compound	system	functional	remark	solution energy (taking up bixbyite Dy2O3 and giving off monoclinic HfO2) [eV per Dy]	change on doping in the vacuum-level step (face near the dopants minus far face) [eV]
unsupported 6-cation-layer HfO₂ (101) slab cleaved from the tetragonal P42/nmc phase	Dy in the cation layer nearest the surface, 2 Dy-for-Hf substitution and 1 missing O per 45 Å² cell, nothing adsorbed, axes of the 3.6 × 3.6 × 5.2 Å cell	r²SCAN on r²SCAN+rVV10 geometries	not checked against measurements; the doped film is only metastable	-0.869	-0.08